{"compound": "Mg1 Pd1 Tb2", "space_group": "Fm-3m", "method": "r²SCAN", "enthalpy of formation [eV/atom]": -0.41}
{"compound": "Hg1 Pb1 Tl1 Y1", "space_group": "Pmmm", "method": "r²SCAN", "enthalpy of formation [eV/atom]": -0.38}
{"compound": "Se", "space_group": "C2/m", "method": "rev-vdW-DF2", "enthalpy of formation [eV/atom]": 0.05, "experiment": "Se (amorphous, vitreous): formation enthalpy 5 kJ/mol (298 K)"}
{"compound": "Lu1 Pb1 Pd1", "space_group": "P-62m", "method": "GGA-PBE", "enthalpy of formation [eV/atom]": -0.65}